Computed values

Crystal  Space group  Case  Theory  Absorption edge at α = 10 μm⁻¹ [eV]  Reflectance (589 nm) [%]  Refractive index n (λ = 589 nm)  Optical extinction coefficient at a wavelength of 589 nm  Refractive index n (λ = 193 nm)  Optical extinction coefficient at a wavelength of 193 nm  experiment
AgGaSe2  P42/m  on the lattice of AuGaSe2  M06-SX  4.297  14.58  2.235  0.000  2.334  1.389  unstrained AgGaSe2 (chalcopyrite, I-42d): refractive index = 2.8
Mg2C3  Pnnm  -  HSE06 hybrid DFT  3.813  17.51  2.439  0.000  1.682  1.555  -
ScAl3N4  Amm2  Amm2 order  TASK  5.201  12.99  2.127  0.000  2.431  0.952  -
MgC2  P4_2/mnm  -0.8% biaxial strain parallel to (001)  DFT-LDA  4.532  16.18  2.346  0.000  1.724  2.156  -